First-principles data

We ran r2SCAN+rVV10 on the reaction O-TaCl4* + H2O → O-TaCl3(OH)* + HCl (co-reactant's ligand exchange; following O-H* + TaCl5 → O-TaCl4* + HCl; the grafted Ta is bonded to one O and one OH of the surface) on OH-covered a-InGaZnO4 with 6.9 OH nm⁻² (surface cell area 1.16 nm²) (remark: this method missed its lab check on barriers; a higher saddle may lie on the way; one patch of a glass that a learned potential made) and found that its transition state energy with respect to the isolated reactants is 0.09 eV and its reverse barrier from an intermediate is 0.46 eV.
We ran r2SCAN+rVV10 with HSE06 band edges on F incorporated on the As sublattice in In3AlAs4 in P-43m, #215 (chemically ordered alloy) (remark: spin-orbit coupling matters here, and is left out) and found that its (2+/0) defect level above the top of the valence band is 0.37 eV and its (2+/0) defect level below the bottom of the conduction band is 0.66 eV.
We ran DD-PBE0 on HSE06 geometries on Ni on Hf's site in monoclinic HfO2 in P21/c (charge +2, spin 1, about C1 symmetry, nucleus: Hf with 7 O at 2.02 to 2.33 Å, 2.33 Å from the atom with the most spin) (remark: hardly checked against measurements for such a metal; a lower, rearranged state exists; the isotropic part lacks core polarization) and found that its ¹⁷⁷Hf Fermi contact hyperfine interaction is -13.5 MHz and its b(¹⁷⁷Hf) in A∥ = a + 2b is 0.47 MHz.
We ran r2SCAN+rVV10 on an unsupported orthorhombic TiO2(001) film (α-PbO2 type, Pbcn, 5 cation layers) (orientation given in the axes of a 4.5 × 5.5 × 4.9 Å cell, both faces clean) (remark: not checked against measurements) and found that its distance between cation planes 1 and 2, counting inward from the surface (average of top and bottom faces) is 2.374 Å and its distance between cation planes 2 and 3, counting inward from the surface (average of top and bottom faces) is 2.470 Å.
We ran r2SCAN + Boltzmann transport on Ru2Al3 in I4/mmm, #139 (remark: this method missed its lab check) and found that its a-axis phonon-limited resistivity at 295 K is 6.26 μΩ·cm, its electron-phonon resistivity at 295 K along [001] is 21.0 μΩ·cm and its direction-averaged phonon-limited resistivity at 295 K is 8.17 μΩ·cm.
We ran harmonic transition-state theory on rev-vdW-DF2 on the surface step CH3CH2C(C)O* + O* → CH3CHC(C)O* + OH* on the (10-15) face of ruthenium (remark: this method missed its lab check on barriers) and found that its common logarithm of the rate constant of the forward reaction in s⁻¹ per site, at 200 °C and unit coverages is -0.2, its common logarithm of the rate constant of the forward reaction in s⁻¹ per site, at 300 °C and unit coverages is 2.1, its common logarithm of the rate constant of the forward reaction in s⁻¹ per site, at 400 °C and unit coverages is 3.7 and its lg(k_rev/s⁻¹) at 300 °C, site-normalised, unit coverages is 2.1.
We ran scalar-relativistic r2SCAN on the isolated neutral F–La diatomic system (lowest potential curve found, separated-atom asymptote set to zero) (remark: not checked against measurements) and found that its V(r = 0.6 Å) is 547.0 eV and its V(r = 0.7 Å) is 333.8 eV.
When SiHF2* dissociation to SiHF* + F* at the (111) surface of molybdenum is calculated with harmonic transition-state theory on optB88-vdW//rev-vdW-DF2 (remark: the same calculation in rev-vdW-DF2 missed its lab check on barriers), the log10(kf/s⁻¹) at 200 °C is 9.0, the log10(kf/s⁻¹) at 300 °C is 9.8, the log10(kf/s⁻¹) at 400 °C is 10.3 and the lg(k_rev/s⁻¹) at 300 °C, site-normalised, unit coverages is 7.9.